MoIr4Cu3Al4 (space group C2), (100) surface, 12.2 Å film / HSE06 / work function 4.63 eV
HfZrSn (space group P4/nmm), (100) surface, 10.2 Å film / N12 / work function 3.62 eV
MgFe$_4$Rh$_5$ (space group P4/mmm), (110) slab, 4.2-Å-thick slab / HSE06 / work function 4.42 eV
TaNi4Al5 (space group P4/mmm), (110) surface, 6.0 Å film / r2SCAN+rVV10 / work function 4.73 eV
L12 Pt$_3$In, (311) slab, 4.8-Å-thick slab / HSE06 / work function 4.78 eV
ScZrS (space group P4/nmm), (100) slab, 7.2-Å-thick slab / GGA-PBEsol / work function 3.43 eV
ScVFe$_2$ (space group P4/mmm), (110) slab, 10.3-Å-thick slab / LDA / work function 4.22 eV
Fe$_2$Ge, film with its surfaces parallel to the (110) planes, ca. 11 Å thick, outermost iron exchanged for cobalt / LDA / work function 4.80 eV
ordered Mg$_{0.8}$Zn$_{0.2}$In (space group P$\bar{1}$), (100) slab, 10.1-Å-thick slab / rev-vdW-DF2 / work function 3.86 eV
YPd$_2$Sn$_2$ (space group P4/nmm), (100) slab, 8.8-Å-thick slab / r2SCAN+SOC / work function 4.35 eV
LaAuCu$_2$, film with its surfaces parallel to the (11$\bar{2}$0) planes, approximately 9 Å thick, indexed in the ordered unit cell, with Ag on the outermost Au sites / EV93 / work function 3.11 eV
Nb4W3 (space group R-3m), (0001) surface, 19.4 Å film / WC / work function 3.69 eV
ScZr$_2$Rh$_4$Zn (space group R$\bar{3}$m), (11$\bar{2}$0) slab, 11.2-Å-thick slab / r²SCAN / work function 4.17 eV
MnNiSTe (space group R3m), two-dimensional structure, 1L / r²SCAN (remark: doubtful) / work function 4.84 eV
Ga$_4$NAs$_2$Sb (space group I$\bar{4}$2m), (100) slab, 5.5-Å-thick slab / r²SCAN / work function 4.80 eV
Pd$_2$Au$_2$Bi, film with its surfaces parallel to the (100) planes, ca. 14 Å thick, in the ordered crystal's own setting / HSE06 / work function 4.79 eV